First-principles data

According to HSEsol, Al₂HgMg₄Te₈ (I4̄m2, #119) has an energy of formation of -0.74 eV/atom.

According to r2SCAN+rVV10, a film of tetragonal germanium dioxide (101) on calcium orthostannate (111) has a work of separation of 1.41 J/m², a shortest distance across of 1.88 Å and an interface dipole of 2.48 eV.

According to r2SCAN+rVV10, CuLa₃O₆ (P2/m, #10) has a work of adhesion to Au(111) by r2SCAN+rVV10 of 0.97 J/m².

According to r2SCAN+rVV10 with HSE06 band edges, tungsten trioxide (001) on a strontium orthotitanate (001) substrate has a valence offset (film less substrate) of -2.23 eV and a conduction offset (film less substrate) of -4.10 eV.

According to r2SCAN+rVV10 with HSE06 band edges, magnesium oxide (100) on a barium magnesium fluoride (010) substrate, lattice match 2 has a valence offset (film less substrate) of 3.93 eV and a conduction offset (film less substrate) of 1.16 eV.

According to r2SCAN, amorphous zirconia with a RhTi metal gate (remark: a learned potential made the glass; this method failed a lab check: effective work function on HfO₂) has an effective work function of 4.01 eV.

At the r2SCAN+rVV10 level, a film of rubidium bromide (110) on potassium selenide (111) shows a work of separation of 0.257 J/m², a shortest distance across of 3.24 Å and an interface dipole of 0.324 eV.

At the r2SCAN level, Ga₂AsSb(001) covered by calcium shows an interface energy of -3.67 J/m².

At the r2SCAN level, Al₅Ni₃Ta₃Hf (Cm, #8) shows an energy of formation of -0.53 eV/atom.

At the HSE06 with spin–orbit coupling level, the GaAsSb (Sb content 56.25%)/InAlAs (In content 12.5%) heterojunction on InP(001) shows an electron barrier from the first layer into the second of 0.171 eV, a hole barrier from the first layer into the second of 0.815 eV, a computed first layer's gap of 0.693 eV and a computed second layer's gap of 1.68 eV.

At the r2SCAN level, Hf2GaN (P63/mmc) shows a shear modulus of 112 GPa and a Young's modulus of 276 GPa.

At the HSE06 with spin–orbit coupling level, the In₀.₃₁₂₅Ga₀.₆₈₇₅As₀.₇₅Sb₀.₂₅/GaAsSb (Sb content 56.25%) heterojunction on InP(001) shows an electron barrier from the first layer into the second of 0.364 eV, a hole barrier from the first layer into the second of -0.166 eV, a computed first layer's gap of 0.495 eV and a computed second layer's gap of 0.693 eV.